First-principles data

crystal  space group  theory  rms displacement at 298 K (Zr, a) [Å]  rms displacement at 298 K (Zr, b) [Å]  rms displacement at 298 K (Zr, c) [Å]  rms displacement at 298 K (S, a) [Å]  rms displacement at 298 K (S, b) [Å]  rms displacement at 298 K (S, c) [Å]
AgCrZrS4  Imma  r²SCAN  0.132  0.116  0.116  0.093  0.103  0.097